Calculated properties

[GGA-PBEsol] rhombohedral Zn4CdSeTe4 (R3m, No. 160): E_form = -0.42 eV/atom
[r²SCAN] monoclinic HgZn2AsI3 (Pm, No. 6), +1.6% biaxial strain in the (010) plane: frequency of the lowest Γ-point optical mode (negative values denote imaginary frequencies) = 23.73 cm⁻¹
[LDA] rhombohedral LaCaAsS (R3m, No. 160): mean atomic volume = 25.1 Å³ per atom
[r²SCAN] cubic AlAuFeTa (F-43m, No. 216) (remark: not the ground state): net magnetic moment μ = 0.42 μB per atom